Simulation summary

β-trisilicon tetranitride, (Al_{Si} + Oᵢ) complex, charge +1, spin 1, about C1 symmetry, nucleus: Si with 4 N at 1.71 to 1.77 Å, 1.77 Å from the atom with the most spin by HSE06 (remark: the isotropic part lacks core polarization) → ²⁹Si A-tensor principal component of least magnitude 11.5 MHz, median-magnitude eigenvalue of A(²⁹Si) 11.5 MHz, largest-magnitude principal value of the ²⁹Si hyperfine tensor 11.6 MHz
alpha-quartz silicon(IV) oxide, C_{Si}, charge -1, spin 1/2, about C1 symmetry, nucleus: Si with 4 O at 1.61 to 1.63 Å, 2.63 Å from the atom with the most spin by HSE06 (remark: this charge is never the stable one; the isotropic part lacks core polarization) → ²⁹Si A-tensor principal component of least magnitude -14.6 MHz, median-magnitude eigenvalue of A(²⁹Si) -14.8 MHz, largest-magnitude principal value of the ²⁹Si hyperfine tensor -20.7 MHz
4H-carborundum [#186], Cr_{Si}, 4H polytype, charge -1, spin 3/2, on the quasi-cubic site of Si, about Cs symmetry, nucleus: Si with 4 C at 1.86 to 1.91 Å, 3.13 Å from the atom with the most spin by HSE06 (remark: the isotropic part lacks core polarization) → ²⁹Si A-tensor principal component of least magnitude -12.6 MHz, median-magnitude eigenvalue of A(²⁹Si) -13.0 MHz, largest-magnitude principal value of the ²⁹Si hyperfine tensor -15.3 MHz
sinoite (disilicon dinitride oxide), V_{N}, charge -2, spin 1/2, about C1 symmetry, nucleus: Si with 1 O at 1.63 Å and 3 N at 1.72 to 1.74 Å, 5.13 Å from the atom with the most spin by HSE06 (remark: the isotropic part lacks core polarization) → ²⁹Si A-tensor principal component of least magnitude -40.3 MHz, median-magnitude eigenvalue of A(²⁹Si) -40.3 MHz, largest-magnitude principal value of the ²⁹Si hyperfine tensor -45.5 MHz
c-elemental silicon, (S_{Si} + V_{Si}) complex, charge +1, spin 1/2, about Cs symmetry, nucleus: Si with 4 Si at 2.35 to 2.36 Å, 3.81 Å from the atom with the most spin by HSE06 (remark: the isotropic part lacks core polarization) → ²⁹Si A-tensor principal component of least magnitude -20.5 MHz, median-magnitude eigenvalue of A(²⁹Si) -21.4 MHz, largest-magnitude principal value of the ²⁹Si hyperfine tensor -35.2 MHz